Computed values

According to LAK on r²SCAN geometries, an O atom (bonded to 2 In and 2 Zn; 2.80 Å from the defect) at interstitial H (charge -1; as H on metal; nearest metals In at 1.8 Å, In at 2.0 Å, In at 2.9 Å, In at 2.9 Å and In at 3.0 Å) in amorphous In-Zn oxide (In:Zn = 1:1) (remark: such values missed their lab check; a learned potential made the glass; usually not the lowest form at this charge) has a ¹⁷O quadrupolar coupling constant C_Q of -1.29 MHz.

According to optB88-vdW//rev-vdW-DF2, the reaction 8 AlH3(N(CH3)3)(g) + TaI5(g) → Al3Ta(s) + 5 AlH2I(g) + 8 N(CH3)3(g) + 7 H2(g) (remark: this method missed its lab check, putting depositions too far uphill) has a ΔE_el for the reaction of 3.00 eV, a thermodynamic driving force as ΔG of reaction at 200 °C, each gas at 1 bar of -4.76 eV, a thermodynamic driving force as ΔG of reaction at 300 °C, each gas at 1 bar of -6.22 eV and a thermodynamic driving force as ΔG of reaction at 400 °C, each gas at 1 bar of -7.68 eV.

At the RPBE//r²SCAN+rVV10 level, the etch step (*O)3Si(OH) + HF(g) + HF(g) → (*O)2SiF(OH) + *OH + HF(g) (HF breaking the Si-O back bond, with a second HF as the proton's relay) on OH-terminated a-SiO2, 4.1 OH/nm² (at a site where one Si atom starts bonded to O at 1.59, O at 1.61, O at 1.64, O at 1.65 Å, 1.45 nm² cell) (remark: r2SCAN+rVV10 missed its lab check on barriers; one patch of a glass that a learned potential made; one site of one small amorphous model; the saddle covers only part of the step; the surface is metastable, as it has a lower form) shows a barrier height measured from the adsorbed state of 1.39 eV, a ΔE_TS (relative to the separated reactants) of 0.63 eV and an activation energy of the reverse reaction, measured from the adsorbed products of 0.38 eV.

At the CCSD(T)//ωB97X-D3(BJ) level, dissociative electron capture by gaseous AsFBr to give AsF⁻ and atomic bromine (remark: not checked against measurements) shows a minimum energy thermochemically required for the reaction at 0 K of 1.65 eV.

At the HSE06 on r²SCAN geometries level, a Zn atom (neighbours O at 1.99, 1.99 and 2.00 Å; H at 1.59 Å; nearest metal Zn at 2.69 Å; 1.59 Å from the defect) at an O vacancy holding two H (charge 0; as two H on metals; the missing O was bonded to 1 Ga and 3 Zn; nearest metals Zn at 1.7 Å, Zn at 1.9 Å, Zn at 2.5 Å, Ga at 3.1 Å and In at 3.4 Å) in amorphous InGaZnO4 (remark: such values missed their lab check; a learned potential made the glass) shows a ⁶⁷Zn quadrupolar coupling constant C_Q of -20.7 MHz and a η (EFG) of 0.25.

At the r²SCAN+rVV10 level, a full inhibitor layer of isopropanol (bound by iPrOH + OH* → C3H7O* + H2O) on amorphous HfO2 film surface with an areal OH density of 6.7/nm² (1.19 nm² cell, 5.0 molecules per nm²) (remark: this method missed its lab check on layers' densities and losses; one patch of a glass that a learned potential made; the full layer is unfavourable at 200 °C and 100 Pa) shows an average ΔE of reaction per molecule of -0.04 eV and a ΔE_rxn for re-adsorbing the most weakly bound molecule of 0.24 eV.

According to rev-vdW-DF2, the band of the antisymmetric Si-H stretch of SiH2 bonded to Si (one mode per cell) at the reacting site after the step Si2H6(g) → Si2H5* + H* (at the two atoms of one dimer (bare Si and bare Si)) on silicon (001) (clean, 2x1 reconstruction) (2.4 nm² cell) (remark: the product may have lower forms) has an avg. bond length (stretching bonds) of 1.496 Å.

According to optB88-vdW//rev-vdW-DF2, the reaction PtCl2(CO)2(g) + H2(g) → Pt(s) + 2 CO(g) + 2 HCl(g) (remark: this method missed its lab check, putting depositions too far uphill) has a ΔE_el for the reaction of 1.16 eV, a thermodynamic driving force as ΔG of reaction at 200 °C, each gas at 1 bar of -0.28 eV, a thermodynamic driving force as ΔG of reaction at 300 °C, each gas at 1 bar of -0.56 eV and a thermodynamic driving force as ΔG of reaction at 400 °C, each gas at 1 bar of -0.83 eV.